When the Pb₂GeTeSe₂ (112̄0) surface (space group P3m1) is calculated with the study of adsorption in HSE06+D4 (starting from r2SCAN+rVV10's structures), the ΔE_ads of O (HSE06-D4) is 1.21 eV, the ΔE_ads of S (HSE06-D4) is 0.01 eV and the HSE06-D4 adsorption energy of O relative to that of S is 1.203 eV.

We ran the study of a defect (r2SCAN, against HSE06's band edges) on Fe at an interstitial site (Feᵢ) in 3R-copper aluminum oxide and found that its ΔH_f of the defect at E_F = E_VBM + E_g/2 in its most favorable growth limit is 5.64 eV and its interstitial E_f at E_F = E_g/2 (elemental chemical potential) is 4.05 eV.